{"formula": "Mo3S3SeTe2", "sg": "Cm", "xc": "rVV10", "lowest optical-branch frequency at the BZ center (negative for an imaginary mode) [1/cm]": 108.0}